## non-crystalline AlF₃, reaction Al(NH3)2* + 3 F* → Al vacancy + AlF3(NH3)2(g) at a top Al atom (originally bonded to 5 F), 1.39 nm² cell
ωB97M-V//r2SCAN+rVV10 results
remark: not checked against measurements; one site of one small amorphous model
desorption energy of the etch product: 3.84 eV

## NiF2(110), reaction Ni(C2H5)2* → Ni vacancy + Ni(C2H5)2(g) at a top Ni atom (originally bonded to 5 F), 1.20 nm² cell
r2SCAN+rVV10 results
remark: not checked against measurements; electrons also move or pair
desorption energy of the etch product: 2.74 eV

## CoCl₂(10-14), reaction Co(NMe2)2* → Co vacancy + Co(NMe2)2(g) at a top Co atom (originally bonded to 5 Cl), 1.49 nm² cell
r2SCAN+rVV10 results
remark: not checked against measurements
desorption energy of the etch product: 3.42 eV

## fluorine-terminated bixbyite-type In₂O₃(111) with a F surface density of 3.4 nm⁻², reaction In(OCH3)2* + F* → In vacancy + InF(OCH3)2(g) at a top In atom (originally bonded to 3 O and 3 F), 1.78 nm² cell
RPBE//r2SCAN+rVV10 results
remark: not checked against measurements
desorption energy of the etch product: 3.92 eV

## fluorinated m-HfO₂(-111) with 18.3 F/nm², reaction Hf(NH2)3* + F* → Hf vacancy + HfF(NH2)3(g) at a top Hf atom (originally bonded to 6 F; already out on the surface, 6.3 Å from its lattice site), in a rebuilt form of the surface, 1.31 nm² cell
r2SCAN+rVV10 results
remark: not checked against measurements; the surface has many rebuilt forms, and lower ones may exist; the surface is metastable, as it has a lower form
desorption energy of the etch product: 3.94 eV

## LaCl₃(10-10), reaction La(PF3)2* + 3 Cl* → La vacancy + LaCl3(PF3)2(g) at a top La atom (originally bonded to 8 Cl), 1.96 nm² cell
HSE06-D3(BJ)//r2SCAN+rVV10 results
remark: not checked against measurements; a state may be metastable
desorption energy of the etch product: 4.19 eV

## CuCl(110), reaction Cu(THF)* + Cl* → Cu vacancy + CuCl(THF)(g) at a top Cu atom (originally bonded to 3 Cl), 1.60 nm² cell
HSE06-D3(BJ)//r2SCAN+rVV10 results
remark: not checked against measurements; the whole slab distorted, so it may not be the real surface
desorption energy of the etch product: 2.45 eV

## SnF₄(001), reaction Sn(SCH3)2* + 2 F* → Sn vacancy + SnF2(SCH3)2(g) at a top Sn atom (originally bonded to 6 F), 1.65 nm² cell
RPBE//r2SCAN+rVV10 results
remark: not checked against measurements; a state may be metastable
desorption energy of the etch product: 0.55 eV

## Ni(111) with an adatom, reaction NiCl2(TMEDA)* → NiCl2(TMEDA)(g) (TMEDA = tetramethylethylenediamine) at the added Ni atom (originally bonded to 3 Ni), 1.30 nm² cell
RPBE//r2SCAN+rVV10 results
remark: not checked against measurements; a state may be metastable
desorption energy of the etch product: 0.22 eV

## fluorinated (110) face of rutile-phase SnO₂ carrying 9.3 fluorine atoms per square nanometer, reaction Sn(NH3)2* + 4 F* → Sn vacancy + SnF4(NH3)2(g) at a top Sn atom (originally bonded to 5 O and 1 F), 1.29 nm² cell
ωB97M-V//r2SCAN+rVV10 results
remark: not checked against measurements; a state may be metastable; sensitive to the slab's thickness
desorption energy of the etch product: 4.08 eV

## BaF2(111), reaction Ba(py)* + 2 F* → Ba vacancy + BaF2(py)(g) (py = pyridine) at a top Ba atom (originally bonded to 7 F), 1.48 nm² cell
ωB97M-V//r2SCAN+rVV10 results
remark: not checked against measurements
desorption energy of the etch product: 6.00 eV

## InF3(01-12), reaction In(THF)* + 3 F* → In vacancy + InF3(THF)(g) at a top In atom (originally bonded to 6 F), 1.17 nm² cell
RPBE//r2SCAN+rVV10 results
remark: not checked against measurements
desorption energy of the etch product: 2.67 eV